DFT results

Q: What does r2SCAN give for Sc2Ag3In3 (Pmmm)?
A: The imaginary part of the interband dielectric function at 0.5 eV is 89, the imaginary part of the interband dielectric function at 0.75 eV is 51, the imaginary part of the interband dielectric function at 1 eV is 30, the imaginary part of the interband dielectric function at 1.25 eV is 17, the imaginary part of the interband dielectric function at 1.5 eV is 12 and the imaginary part of the interband dielectric function at 2 eV is 11.

Task: estimate the r2SCAN result for MgZrZn17 (R3m).
Answer: imaginary part of the interband dielectric function at 0.5 eV 88, imaginary part of the interband dielectric function at 0.75 eV 85, imaginary part of the interband dielectric function at 1 eV 66, imaginary part of the interband dielectric function at 1.25 eV 47, imaginary part of the interband dielectric function at 1.5 eV 38 and imaginary part of the interband dielectric function at 2 eV 36

Q: What does r2SCAN give for LaNiAuGe2 (P4/nmm, No. 129)?
A: The imaginary part of the interband dielectric function at 0.5 eV is 40, the imaginary part of the interband dielectric function at 0.75 eV is 27, the imaginary part of the interband dielectric function at 1 eV is 24, the imaginary part of the interband dielectric function at 1.25 eV is 21, the imaginary part of the interband dielectric function at 1.5 eV is 18 and the imaginary part of the interband dielectric function at 2 eV is 15.

Task: estimate the r2SCAN result for LaZn2Si2 (I4/mmm).
Answer: imaginary part of the interband dielectric function at 3 eV 20 and imaginary part of the interband dielectric function at 5 eV 7.3

Q: What does r2SCAN give for Sr2Ag3Al4Si (P-4m2, No. 115)?
A: The imaginary part of the interband dielectric function at 0.5 eV is 68, the imaginary part of the interband dielectric function at 0.75 eV is 60, the imaginary part of the interband dielectric function at 1 eV is 26, the imaginary part of the interband dielectric function at 1.25 eV is 14, the imaginary part of the interband dielectric function at 1.5 eV is 10 and the imaginary part of the interband dielectric function at 2 eV is 19.

Task: estimate the r2SCAN result for TaNb2B6 (P6/mmm, No. 191).
Answer: imaginary part of the interband dielectric function at 0.5 eV 57, imaginary part of the interband dielectric function at 0.75 eV 30, imaginary part of the interband dielectric function at 1 eV 24, imaginary part of the interband dielectric function at 1.25 eV 19, imaginary part of the interband dielectric function at 1.5 eV 17 and imaginary part of the interband dielectric function at 2 eV 19

Q: What does r2SCAN give for LaY2Ga (P4/mmm)?
A: The imaginary part of the interband dielectric function at 0.5 eV is 27, the imaginary part of the interband dielectric function at 0.75 eV is 32, the imaginary part of the interband dielectric function at 1 eV is 37, the imaginary part of the interband dielectric function at 1.25 eV is 28, the imaginary part of the interband dielectric function at 1.5 eV is 30 and the imaginary part of the interband dielectric function at 2 eV is 19.

Task: estimate the r2SCAN result for LaPdZn2In (Imm2, No. 44).
Answer: imaginary part of the interband dielectric function at 0.5 eV 91, imaginary part of the interband dielectric function at 0.75 eV 49, imaginary part of the interband dielectric function at 1 eV 36, imaginary part of the interband dielectric function at 1.25 eV 25, imaginary part of the interband dielectric function at 1.5 eV 15 and imaginary part of the interband dielectric function at 2 eV 12